First-principles data

PET-OMat-S (machine-learned potential) run on CaLaPt2Ni6B2 (P6/mmm, hexagonal) (remark: without LO-TO splitting) finished: highest zone-center phonon frequency = 632 cm-1
SevenNet-l3i5 (machine-learned potential) run on Sn3CuNi2 (R-3c), on the lattice of Sn3CuAg2 finished: bulk modulus = 25 GPa
DFT (PBEsol) run on yttrium carbide Y2C (R-3m, rhombohedral) finished: elastic constant C13 = 21.92 GPa, elastic constant C33 = 102.5 GPa, elastic constant C44 = 11.54 GPa, Poisson's ratio (Hill average) = 0.310, longitudinal speed of sound in a polycrystal = 4.585 km/s, transverse speed of sound in a polycrystal = 2.406 km/s
DFT (r2SCAN) run on DyPo (R-3m) finished: net magnetic moment = 0.00 μB/atom
MACE-MPA-0 (machine-learned potential) run on Zr-Nb-Mn compound ZrNb2Mn3 (I4/mmm, tetragonal) finished: bulk modulus = 189 GPa
DFT (r2SCAN) run on ordered Sc0.6In0.2Ga0.2N (Imm2, orthorhombic) finished: formation energy = -1.30 eV/atom
hybrid DFT (HSE06) run on Cr-Cu compound CrCu7 (Fm-3m, cubic) finished: lowest optical phonon at the zone centre (negative if imaginary) = 97.16 cm⁻¹
DFT (PBEsol) run on manganese aluminum silicide Mn2Al2Si (P-3m1, trigonal) finished: lowest optical phonon at the zone centre (negative if imaginary) = -62.56 cm⁻¹
mTASK run on SiI3At (Pmn21), at 2 GPa finished: hole mass (harmonic mean over directions) = 0.884 m_e
SOGGA run on Ba3In2As2P2 (Cm, monoclinic), (001) plane strained biaxially by +0.75% finished: energy relative to the unstrained cell = 0.657 meV/atom, mean in-plane stress, positive in tension = 0.552 GPa
DFT (PBEsol) run on iron selenide Fe4Se5 (Cmcm, orthorhombic) (remark: not the ground state) finished: formation energy = -0.09 eV/atom
PET-OMat-S (machine-learned potential) run on Rh-Co compound RhCo3 (Imm2, orthorhombic) finished: lowest optical phonon at the zone centre (negative if imaginary) = 131.0 cm⁻¹
DFT (PBEsol) run on cerium copper hafnium nitride CeCuHf2N4 (Cmcm, orthorhombic), (001) plane strained biaxially by +2.4% finished: volume = 12.4 Å³/atom
DFT (PBEsol) run on silver palladium tin antimonide Ag6Pd2Sn3Sb (Pmm2, orthorhombic) finished: formation energy = 0.13 eV/atom
DFT (r2SCAN) run on chromium cobalt sulfide CrCo3S4 (P-43m, cubic), (001) plane strained biaxially by -1% finished: energy relative to the unstrained cell = 1.901 meV/atom, mean in-plane stress, positive in tension = -1.641 GPa
SevenNet-l3i5+D3(BJ) (machine-learned potential) run on Ga3AlN3P (R3m), -1.5% biaxial strain in the (0001) plane, other dimensions held finished: energy relative to the unstrained cell = 6.052 meV/atom, mean in-plane stress, positive in tension = -5.202 GPa
DFT (r2SCAN) run on V2N (I41/amd) finished: density of states within about 0.2 eV of the Fermi level = 0.875 states/eV per atom
DFT (PBEsol) run on NpS (Fm-3m) finished: volume = 19.6 Å³/atom
DFT (PBEsol) run on TaS2, sheet, +2.4% uniaxial strain in its plane, at right angles to a shortest lattice vector finished: density of states within about 0.2 eV of the Fermi level = 0.767 states/eV per atom, energy relative to the unstrained cell = 5.886 meV/atom, uniaxial stress, positive in tension = 2.574 N/m
LC-ωPBE run on Hf4SnS4Se6 (P3m1, trigonal), uniaxial [1-100] strain of +3% finished: calculated smallest direct gap = 6.227 eV
optB88-vdW run on Hf6Sb2As (P-62m, hexagonal) (remark: doubtful: it includes the strain energy of another functional's geometry) finished: formation energy = -0.51 eV/atom
HSE06+BSE run on BaSiAs2O8 (C2/m) finished: binding energy of the lowest direct exciton = 1.117 eV, energy of the lowest bright exciton = 4.743 eV, refractive index at 589 nm with excitons = 1.786
BEEF-vdW run on CuOF (C2/m, monoclinic), lattice parameters set to AgOF values finished: net magnetic moment = 0.33 μB/atom
PET-OMat-S+D3(BJ) (machine-learned potential) run on MgAgScSe3 (Cm) finished: volume = 26.7 Å³/atom